First-principles data

1. ScCu2InO4 (P-3m1): DFT (PBEsol) length of lattice vector a 3.245 Å, unit cell dimension c 11.42 Å
2. intermetallic PdNi (R$\bar{3}$m), Co$_{\mathrm{Ni}}$ defect, doped with 12.5% cobalt: DFT (PBEsol) length of lattice vector a 2.649 Å, unit cell dimension c 12.54 Å, average distance from the impurity site to the 12 nearest atoms 2.617 Å, change in average atomic volume 0.016 %
3. TaNbC (tantalum niobium carbide) (P3m1), W$_{\mathrm{Nb}}$ defect, substituted fraction x = 1/9: r2SCAN meta-GGA length of lattice vector a 3.118 Å, unit cell dimension c 4.942 Å, average distance from the impurity site to the 3 nearest atoms 2.156 Å, change in average atomic volume -0.751 %
4. molybdenum mononitride (P6$_{3}$/mmc), W$_{\mathrm{Mo}}$ defect (site 2 of 2), substituted fraction x = 1/16: DFT (PBE) length of lattice vector a 2.861 Å, unit cell dimension c 11.42 Å, average distance from the impurity site to the 6 nearest atoms 2.205 Å, change in average atomic volume 0.105 %
5. BaSrSi4 (P2/m), Rb substituting for Ba, 1 in 4: DFT (PBEsol) length of lattice vector a 5.225 Å, b 3.994 Å, unit cell dimension c 6.895 Å, average distance from the impurity site to the 6 nearest atoms 3.264 Å, change in average atomic volume 0.701 %
6. Al$_{2}$NP (R3m): DFT-LDA length of lattice vector a 3.422 Å, unit cell dimension c 17.33 Å
7. MgZn2O3 (Imm2): DFT (PBE) length of lattice vector a 3.278 Å, b 9.799 Å, unit cell dimension c 4.599 Å
8. B$_{6}$C$_{3}$SeS$_{2}$, Te$_{\mathrm{S}}$ defect in a sheet, substituted fraction x = 1/6: DFT (PBEsol) length of lattice vector a 5.017 Å, geometric thickness (center to center of the outermost atoms) 3.290 Å, average distance from the impurity site to the 3 nearest atoms 2.250 Å, relative change in area per atom 1.424 %
9. SrCu$_{2}$O$_{3}$ (strontium copper oxide) (Cmmm), N$_{\mathrm{O}}$ defect (3-fold site), doped with 16.7% nitrogen: DFT (PBEsol) length of lattice vector a 3.870 Å, b 11.51 Å, unit cell dimension c 3.538 Å, average distance from the impurity site to the 3 nearest atoms 1.876 Å, change in average atomic volume 0.364 %
10. ZrSi$_{5}$N$_{8}$ (I$\bar{4}$): DFT-LDA length of lattice vector a 6.658 Å, unit cell dimension c 6.550 Å
11. aluminum nitride, In$_{\mathrm{Al}}$ defect, substituted fraction x = 1/18: r2SCAN meta-GGA length of lattice vector a 3.128 Å, unit cell dimension c 5.022 Å, average distance from the impurity site to the 4 nearest atoms 2.102 Å, change in average atomic volume 2.468 %
12. intermetallic Fe$_{4}$Pt$_{5}$Ni$_{7}$ (P$\bar{4}$m2), Ag$_{\mathrm{Pt}}$ defect (next to 4 Fe and 8 Ni), doped with 20% silver: DFT (PBEsol) length of lattice vector a 3.655 Å, unit cell dimension c 14.79 Å, average distance from the impurity site to the 12 nearest atoms 2.598 Å, change in average atomic volume 0.655 %
13. InAlCO (P3m1): DFT (PBEsol) length of lattice vector a 3.419 Å, unit cell dimension c 5.401 Å
14. Zn3S2Se (P21), As substituting for S (site 1 of 2), 1 in 8: DFT (PBEsol) length of lattice vector a 5.417 Å, b 5.427 Å, unit cell dimension c 8.782 Å, average distance from the impurity site to the 4 nearest atoms 2.393 Å, change in average atomic volume 1.073 %
15. Bi5SbTe9 (Cm): r2SCAN+D3(BJ) length of lattice vector a 21.08 Å, b 4.370 Å, unit cell dimension c 14.55 Å, D$_{calc}$ 7.395 g cm⁻³, mean NN distance 3.074 Å, β (conventional cell) 129.1 deg
16. PtPdTe$_{4}$ (platinum palladium telluride) (P2$_{1}$/c): DFT (PBEsol) length of lattice vector a 6.598 Å, b 6.588 Å, unit cell dimension c 6.568 Å, D$_{calc}$ 9.445 g cm⁻³, mean NN distance 2.706 Å, β (conventional cell) 90.83 deg
17. AlGaP2 (Pmmn): DFT (PBEsol) length of lattice vector a 3.585 Å, b 5.038 Å, unit cell dimension c 7.215 Å, D$_{calc}$ 4.044 g cm⁻³, mean NN distance 2.516 Å, shortest interatomic contact 2.512 Å
18. Mo$_{4}$S$_{4}$SeTe$_{3}$ (P3m1), Cl$_{\mathrm{S}}$ defect (site 3 of 4), doped with 25% chlorine: PBE+D3(BJ) length of lattice vector a 3.290 Å, unit cell dimension c 25.82 Å, average distance from the impurity site to the 3 nearest atoms 2.557 Å, change in average atomic volume 0.973 %
19. GaAl$_{5}$N$_{6}$ (gallium aluminum nitride) (Cm), Sn$_{\mathrm{Al}}$ defect (site 2 of 5), substituted fraction x = 1/10: DFT (PBE) length of lattice vector a 16.57 Å, b 3.175 Å, unit cell dimension c 5.167 Å, average distance from the impurity site to the 4 nearest atoms 2.160 Å, change in average atomic volume 4.673 %
20. intermetallic Ta$_{2}$V (I4/mmm): DFT (PBEsol) length of lattice vector a 3.169 Å, unit cell dimension c 9.637 Å
21. In$_{3}$AlO$_{6}$ (indium aluminum oxide) (R3), Cd$_{\mathrm{In}}$ defect (site 1 of 3), substituted fraction x = 1/12: DFT-LDA length of lattice vector a 5.301 Å, unit cell dimension c 13.97 Å, average distance from the impurity site to the 6 nearest atoms 2.252 Å, change in average atomic volume 0.595 %
22. alpha-Li3BN2, Zn substituting for B, 1 in 4: r2SCAN meta-GGA length of lattice vector a 4.771 Å, unit cell dimension c 5.221 Å, average distance from the impurity site to the 2 nearest atoms 1.754 Å, change in average atomic volume 7.383 %
23. KI (Fm-3m), Pb substituting for K, 1 in 16: r2SCAN meta-GGA length of lattice vector a 7.093 Å, average distance from the impurity site to the 6 nearest atoms 3.545 Å, change in average atomic volume -0.096 %
24. LaBiAl$_{2}$O$_{6}$ (lanthanum bismuth aluminum oxide) (I$\bar{4}$2m): DFT (PBEsol) length of lattice vector a 5.311 Å, unit cell dimension c 7.610 Å